Simulation summary

| Formula | Space group | Case | Method | Remark | Result |
|---|---|---|---|---|---|
| CCHCHCHC adsorbate on Al/Cu-terminated θ-phase CuAl2(101) | - | - | RPBE//rev-vdW-DF2 | the same calculation in rev-vdW-DF2 missed its lab check | formation energy (against CH4(g) and H2(g)) 8.70 eV |
| V_Si defect in the near-interface region of SiO2-on-Si0.75Ge0.25(110) with Si0.75Ge0.25 pseudomorphically strained to Si | - | 0.8 Å from interface 2 on the Si0.75Ge0.25 side, at a site with 1 O and 3 Si nearest neighbours | HSE06 hybrid DFT | one site in one model; includes a wider rearrangement of the stack; its rebonding leaves an atom further out short of a bond; not converged with the cell's size; this method missed its lab check | effective correlation energy U (charge +1) -0.53 eV; effective correlation energy U (charge 0) 1.85 eV |
| amorphous SiO2 with a surface OH density of 4.1 nm⁻² | - | band of the wag of CH2 bonded to C and N (mixed with the umbrella of CH3 bonded to C; 2 modes per cell) at the reacting site after the step O-H* + SiMe3(NEt2) → O-SiMe2(NEt2)* + CH4, slab model with a cell area of 1.5 nm² | rev-vdW-DF2 | such values missed their lab check in r2SCAN+rVV10; one small patch, and a learned potential made the glass; the product may have lower forms | harmonic wavenumber (intensity-weighted mean) 1361 cm-1 |
| aqueous [Sb(C6H5O7)(OH)3]⁻ | - | octahedral, singlet, ligand bound by 1 alcohol O and 2 carboxyl O, protonated at carboxyl O; ligand, in any protonation state: citrate | B3LYP-D4/C-PCM with no outer waters | - | highest harmonic wavenumber 3758 cm-1 |
| a-InGaO (In:Ga = 2:1) | - | In atom (bonded to 6 O; 2.57 Å from the defect) at interstitial H (charge +1; as a hydroxyl; nearest metals In at 2.3 Å, In at 2.6 Å, In at 2.7 Å, In at 2.7 Å and Ga at 3.0 Å) | HSE06 on r2SCAN geometries | such values missed their lab check, which had only other elements; a learned potential made the glass | quadrupole coupling C_Q of ¹¹⁵In 235 MHz |
| an extra Co atom in amorphous LaAlO3 | - | charge +3, mean over cells' lowest sites | r2SCAN meta-GGA | a learned potential made the glass | Bader charge of Co 1.52 e; net spin moment 3 μB |
| a-GaZnO (Ga:Zn = 5:1) | - | Ga atom (bonded to 4 O; 2.59 Å from the defect) at an O vacancy (charge 0; the missing O was bonded to 3 Ga; nearest metals Ga at 1.4 Å, Ga at 1.6 Å, Ga at 2.6 Å, Ga at 3.3 Å and Ga at 3.3 Å) | LAK on r2SCAN geometries | such values missed their lab check; a learned potential made the glass; includes a lasting rearrangement of the glass | quadrupole coupling C_Q of ⁷¹Ga 19.9 MHz |
| pristine Cu(111) slab | - | band of the scissor of CH2 bonded to C and S (one mode per cell) at the reacting site after the step EtSH → SEt* + H* (EtSH dissociates at a bond to H), slab model with a cell area of 0.9 nm² | rev-vdW-DF2 | not checked against measurements; the product may have lower forms | infrared intensity (per cell, field normal to the surface) 0.2 km/mol |
| amorphous InGaZnO_x (In/Ga/Zn molar ratio 3/2/1) | - | In atom (bonded to 6 O; 3.31 Å from the defect) at an O vacancy (charge 0; the missing O was bonded to 1 In, 1 Ga and 1 Zn; nearest metals In at 1.8 Å, Ga at 2.5 Å, Zn at 2.6 Å, Zn at 2.7 Å and In at 3.3 Å) | r2SCAN meta-GGA | such values missed their lab check, which had only other elements; a learned potential made the glass; it may ionize in a larger cell; the sign means little, as η is near 1 | quadrupole coupling C_Q of ¹¹⁵In 179 MHz; field-gradient asymmetry η 0.93 |
| Ru | P63/mmc, no. 194 | ordered alloy with Rh substituting for 1 of 16 Ru atoms, electrically neutral P-6m2 cell of Ru15Rh, tensile test along [0001], fully relaxed apart from the imposed strain | r2SCAN meta-GGA | not checked against measurements; earlier instabilities weren't tested; the pure host has one before its peak | ideal tensile strength (first peak of the true stress) 40.7 GPa; engineering tensile strain at the peak stress 10 %; change in the ideal tensile strength from the pure host's -10.4 % |
| Si vacancy decorated with 2 H atoms near the interface of Si4O5N2 on Si(001) | - | distance from interface 1 into the Si: 1.0 Å | HISS | one site in one model; includes a wider rearrangement of the stack; not checked against measurements | passivation reaction energy (negative if exothermic) exchanging atoms with H2 molecules (Fermi level at mid-gap of Si) -2.26 eV |
| the aqueous oxidation of the Si-Si bond of SiH(OH)2-SiH3 (a cluster model of silicon) by H2O2 with HCl | - | 3 further explicit waters, etchant at 1 mol/L, its parts already together, multistep oxidation | PBE0-D3(BJ)/SMD//B3LYP-D4 | this method missed its lab check; the change with temperature is unreliable | log10 of the Eyring rate per bond in s⁻¹ (80 °C, 1 mol/L of preassociated etchant) 0.2 |
| gaseous MnCp(CO)2(PH3) | - | name: dicarbonyl(cyclopentadienyl)(phosphine)manganese | G0W0@ωB97X-D3(BJ)//ωB97X-D3(BJ) | not checked against measurements | binding energy of occupied level 13 (counted from the highest, with levels of like energy grouped) 14.8 eV; binding energy of occupied level 14 (counted from the highest, with levels of like energy grouped) 15.3 eV; binding energy of occupied level 15 (counted from the highest, with levels of like energy grouped) 17.8 eV; binding energy of occupied level 16 (counted from the highest, with levels of like energy grouped) 17.8 eV; binding energy of occupied level 17 (counted from the highest, with levels of like energy grouped) 18.2 eV; binding energy of occupied level 18 (counted from the highest, with levels of like energy grouped) 18.2 eV |
| zinc-blende ZnSe | F-43m | C on Se's site, charge -2, no free-carrier scattering, 1e20 defects/cm³ | PBEsol (partly with r2SCAN force constants) + T-matrix and Boltzmann transport | the same calculation in r2SCAN missed its lab check on dopants that give free carriers | lattice thermal conductivity at 300 K (with only the defect's mass change) 16.7 W/(m K) |
| polar orthorhombic (Pca21) HfO2 with Ca on 6.25% of the cation sites and compensating vacancies on 3.12% of the O sites | - | clamped to the polar phase's (001) plane at -2% biaxial strain, in its own lowest orientation, one quasi-random Hf30Ca2O62 cell | r2SCAN+rVV10 | - | effective coordination number of Ca 5.8; mean bond length of Ca 2.302 Å; effective coordination number of Hf 6.6; mean bond length of Hf 2.121 Å; effective coordination number of O 3.4; mean bond length of O 2.125 Å |
| a-InZnO (In:Zn = 1:1) | - | O atom (of a hydroxyl; neighbours Zn at 1.90 Å (which has 4 O), Zn at 2.03 Å (4 O), In at 2.35 Å (5 O); H at 1.002 Å; 1.0 Å from the defect) at interstitial H (charge +1; as a hydroxyl; nearest metals Zn at 2.5 Å, Zn at 2.5 Å, In at 2.7 Å, In at 3.0 Å and In at 3.0 Å) | r2SCAN meta-GGA | not checked against measurements; a learned potential made the glass; without the cell's charged background, about 0.2 eV higher per unit of positive charge; with the core hole its sign may differ | initial-state O 1s binding-energy shift (relative to its element's mean in the defect-free film) 1.03 eV; initial-state O 1s binding-energy shift (relative to the same atom without the defect) 1.67 eV |
| orthorhombic ZrSi2 | Cmcm, no. 63 | K substituting for Zr | optB86b-vdW on r2SCAN geometries | not checked against measurements | solution energy (against bulk K and bulk Zr) 4.72 eV |
| bare monoclinic ZrO2(-111) | - | surface O atom (bonded to W of the adsorbate; 2.3 Å above the adsorbate-free surface's top heavy atom) beside the adsorbed product of the step WF5* → WF4* + F* (earlier: WF6 dissociates at its bond to F), coverage 0.75 per nm² | r2SCAN on r2SCAN+rVV10 geometries | the product may have lower forms | Bader charge of O (ground state) -0.75 e; Bader charge of O (with the core hole, counting its charge) -0.47 e |
| Mo thermal ALD on Mo(111) with Mo(C6H6)2 as the precursor and H2O as the co-reactant | - | doses: 10 Pa for 2 s then 100 Pa for 10 s, with 5 s purges | a mean-field microkinetic model on RPBE//rev-vdW-DF2 (worse than guessing on published processes) | this model missed its lab check; the model has no sink for the precursor's carbon, so any that stays limits growth; saturation is unsure, as dense layers rebuild the surface; no growth of Mo; that may be false, as this functional puts deposition too far uphill | net Mo growth per cycle (100 °C) 0.00 atoms/nm² |
| surface obtained from bare rutile GeO2(110) by removing 1.9 O per nm² and incorporating 2 Cl for every O lost | - | in-plane supercell area: 1.07 nm2 | r2SCAN+rVV10 | from a provisional projection; sensitive to the slab's thickness | mean ICOHP of the intact back bonds to O before the modification (surface Ge bonded to 1 Cl of the added atoms) -5.55 eV; mean ICOHP of the intact back bonds to O after the modification (surface Ge bonded to 1 Cl of the added atoms) -5.51 eV |
| 4H-SiC | P63mc | P on Si's site next to vanadium (V, which isn't a vacancy) on Si's site, 4H polytype, charge 0, spin 1, on the quasi-cubic site of Si and the quasi-cubic site of Si, about C1 symmetry, nucleus: Si with 4 C at 1.84 to 1.90 Å, 3.09 Å from the atom with the most spin | HSE06 hybrid DFT | the isotropic part lacks core polarization | principal ²⁹Si hyperfine value (smallest in size) -16.5 MHz; principal ²⁹Si hyperfine value (middle in size) -16.7 MHz; principal ²⁹Si hyperfine value (largest in size) -19.2 MHz |
| gaseous W(CO)4 | - | name: tetracarbonyltungsten | binary-encounter-Bethe (BEB) theory on G0W0 levels//ωB97X-D3(BJ) | not checked against measurements | electron-impact ionization rate coefficient (Maxwellian electrons, kT = 2 eV) 1e-15 m³/s; electron-impact ionization rate coefficient (Maxwellian electrons, kT = 3 eV) 5.8e-15 m³/s; electron-impact ionization rate coefficient (Maxwellian electrons, kT = 5 eV) 2.9e-14 m³/s; electron-impact ionization rate coefficient (Maxwellian electrons, kT = 10 eV) 1.3e-13 m³/s |
| monoclinic P21/c ZrO2 co-doped with Ca (6.25%) and Mo (6.25%) on the cation sublattice | - | stress-free, Zr28Ca2Mo2O64 SQS supercell, one configuration | r2SCAN meta-GGA | not checked against measurements | shortest edge of the pseudocubic cell 5.155 Å; middle edge of the pseudocubic cell 5.228 Å; longest edge of the pseudocubic cell 5.335 Å |
| amorphous InGaZnO_x (In/Ga/Zn molar ratio 1/1/2) | - | O atom (neighbours Ga at 1.93 Å (which has 4 O), Zn at 1.99 Å (3 O), Zn at 2.01 Å (4 O), Zn at 2.03 Å (4 O); 2.59 Å from the defect) at an O vacancy holding one H (charge -1; as H on metal; the missing O was bonded to 2 In and 2 Zn; nearest metals Zn at 1.9 Å, In at 2.1 Å, Zn at 2.7 Å, In at 3.0 Å and Ga at 3.2 Å) | LAK on r2SCAN geometries | such values missed their lab check; a learned potential made the glass; metals trap two of the electrons, and in HSE06 such forms are almost never as stable as charge +1 | quadrupole coupling C_Q of ¹⁷O 2.18 MHz; field-gradient asymmetry η 0.53 |
| amorphous In-Zn oxide (In:Zn = 2:1) | - | O atom (bonded to 3 In and 1 Zn; 3.59 Å from the defect) at an O vacancy (charge +2; the missing O was bonded to 4 In; nearest metals In at 2.4 Å, In at 2.4 Å, In at 2.7 Å, In at 2.9 Å and Zn at 3.6 Å) | r2SCAN meta-GGA | not checked against measurements; a learned potential made the glass; without the cell's charged background, about 0.2 eV higher per unit of positive charge; with the core hole its sign may differ | initial-state O 1s binding-energy shift (relative to its element's mean in the defect-free film) 0.15 eV; initial-state O 1s binding-energy shift (relative to the same atom without the defect) 0.32 eV |
| cubic CoFe | Pm-3m, no. 221 | tensile axis ∥ [110], all other σ_ij = 0 | DFT (PBEsol) | - | stiffness of the softest long-wavelength acoustic wave (at 10% tensile strain) 15.9 GPa; stiffness of the softest long-wavelength acoustic wave (at 12.5% tensile strain) 4.6 GPa |
| pristine platinum (111) surface | - | one impact of a neutral 4 eV Xe atom, θ_i = 45° from the normal, impact parameters b_1 = 0.89 Å and b_2 = 1.11 Å (both top-layer Pt), T_s = 0 K, at F_max on the projectile | PBEsol on r2SCAN geometries | not checked against measurements; one trajectory, not a mean | potential energy (relative to the slab at rest and the projectile far away) 1.49 eV |
| monoclinic Ga2O3 | - | O vacancy next to Li substituting for Ga, 4 O around the Ga site (mean 1.84 Å) and 3 Ga around the O site (mean 1.91 Å), M = 2 μ_B for charge +2, 1 μ_B for charge +1 | r2SCAN meta-GGA | one charge would lose its carrier to a band; such energies were too low in their lab check | vertical emission energy if radiative (electron capture at charge +2) 2.28 eV |
| fluorinated monoclinic HfO2(-111), with 18.3 F per nm² | - | C atom (bonded to 3 H and In; one of 2 alike) of intact adsorbed InMe3, coverage 0.76 per nm² | r2SCAN ΔSCF on r2SCAN+rVV10 geometries | not checked against measurements; the surface is metastable, as it has a lower form; partly dissociated, with a bond stretched by over 18%; at best metastable, as a reacted form is lower; a bond of the surface opens | core-level C 1s binding-energy shift (relative to C bonded to 3 H and In in gaseous InMe3) 1.12 eV; initial-state part of the C 1s shift (relative to C bonded to 3 H and In in gaseous InMe3) 2.10 eV; final-state (screening) part of the C 1s shift (relative to C bonded to 3 H and In in gaseous InMe3) -0.98 eV |
| gas-phase dissociative electron attachment e⁻ + Mg(OH)(acac) → Mg(OH) + acac⁻ | - | acac: acetylacetonato | ωB97M-V//ωB97X-D3(BJ) | not checked against measurements | thermochemical threshold energy at 0 K 2.49 eV |
| individual Mn adatom on Ir(111) at +1.5% (tensile) in-plane biaxial strain | - | - | RPBE | not checked against measurements | hopping diffusion barrier in the easiest direction 0.197 eV |
| cuprite Cu2O | - | N substituting for O, net magnetization 1 μB (q = 0), 0 μB (q = -1) | r2SCAN meta-GGA | this method missed its lab check | transition level above valence band (0/-1) 0.28 eV; transition level below conduction band (0/-1) 0.51 eV |